DFT results

Q: What does DFT (PBEsol) give for CsNaMg₂P₂ (No. 99)?
A: The minimum optical phonon frequency ω_min at the Γ point (imaginary modes negative) is 69.69 1/cm.

Q: What does SevenNet-l3i5 (machine-learned potential) give for ordered W₀.₇₅Mo₀.₂₅O₃ (No. 25) ((010) biaxial strain, ε = -1%)?
A: The strain energy is 2.109 meV/atom and the average in-plane stress (tensile positive) is -2.382 GPa.

Q: What does MACE-MPA-0 (machine-learned potential) give for ZrSi6CGe6 (R3m)?
A: The atomic volume is 20.3 A^3/atom.

Task: estimate the BLYP result for Ru₂Ni₃PtAl₆ (No. 123) (remark: doubtful: it includes the strain energy of another functional's geometry).
Answer: enthalpy of formation -0.70 eV atom⁻¹

Task: estimate the r2SCAN meta-GGA result for Ag₂HgSnSe₄ (No. 31) (uniaxial [001] strain of -1%).
Answer: d_max from Hg to its first coordination shell 2.716 Å and average transverse strain 0.358 %

Q: What does r2SCAN meta-GGA give for Ga₄B₃N₇ (No. 160)?
A: The Hill-averaged shear modulus GH is 91.88 GPa, the polycrystalline Young's modulus (Hill) is 244.5 GPa, the second-order elastic constant C11 is 320.2 GPa, the second-order elastic constant C12 is 232.9 GPa and the second-order elastic constant C13 is 110.9 GPa.

Task: estimate the DFT (PBEsol) result for Hf6CN5 (C2/m) (-2.4% uniaxial strain along [010], other dimensions held).
Answer: calculated Eg 0.00 eV

Q: What does N12 give for Ni₂RhAl₄ (No. 166)?
A: The average DOS within approximately ±0.2 eV of the Fermi level is 0.277 states/eV per atom.

Task: estimate the SevenNet-l3i5 (machine-learned potential) result for Ga4SeTe5 (Imm2) (remark: without LO-TO splitting).
Answer: highest phonon wavenumber at q = 0 (without LO–TO splitting) 129 1/cm

Task: estimate the rVV10 result for C₁₀H₈ClN₃ (No. 2).
Answer: enthalpy of formation -0.09 eV atom⁻¹

Task: estimate the TASK result for Mo₂SnS₃Se₃ (No. 156).
Answer: average DOS within approximately ±0.2 eV of the Fermi level 0.237 states/eV per atom

Task: estimate the r2SCAN meta-GGA result for Zr₅Pt₃ (No. 115).
Answer: enthalpy of formation -0.81 eV atom⁻¹